KPS₂Se (Immm, #71) / r²SCAN + SOC / spin-splitting energy ΔE (VB) 0.00 meV / VB spin-splitting coefficient α 0.00 eV Å / conduction-band spin splitting 0.00 meV / conduction-band spin-splitting constant α 0.00 eV Å